Calculations on Ca2GeS4 (space group P21/m) (+1.2% uniaxial strain along [001]) with HSE06 yield a calculated VBM–CBM gap of 3.30 eV.

With rSCAN, we obtain for RuAl3 (space group P63/mmc) a volume per atom of 15.2 Å3/atom.

Calculations on Ta6Ni7 (space group R-3m) with EAM (force field) yield a volume per atom of 13.6 Å3/atom.

Calculations on C6H4ClNO (space group #4) (at a pressure of 1.5 GPa) with r2SCAN+D4 (remark: doubtful) yield an effective mass of electrons of 5.11 m_e.

With SevenNet-0+D3(BJ) (machine-learned potential), we obtain for Cs2MgMnAg2S4 (space group #21) a formation energy of -0.91 eV atom⁻¹.

Calculations on CrFe5In2 (space group #139) with PET-OMat-S (machine-learned potential) yield a formation energy of 0.20 eV atom⁻¹.

Calculations on NbAg3 (space group #129) ([001] axis strained uniaxially by -0.5%) with r2SCAN yield a volume per atom of 17.4 Å3/atom.

With r2SCAN+D3(BJ), we obtain for Sn3S4SeTe (space group #156) a DOS within ~0.2 eV of EF of 0.165 states/eV per atom.

With MS2, we obtain for Ga2Al2P3Sb (space group #160) (remark: doubtful) an effective mass of electrons of 0.20 m_e.

With r2SCAN, we obtain for MoNi9As2 (space group #123) a formation energy of -0.07 eV atom⁻¹.

With OFR2, we obtain for Ta5RuGe2 (space group #115) (remark: doubtful: it includes the strain energy of another functional's geometry) a formation energy of -0.25 eV atom⁻¹.

With PET-OMat-S (machine-learned potential), we obtain for Pt3Mn4 (space group #146) (remark: not the ground state) a volume per atom of 14.2 Å3/atom.